First-principles data

AlGa2La2 (P4/mbm, No. 127) by r²SCAN => Fermi-level density of states 0.77 per eV per atom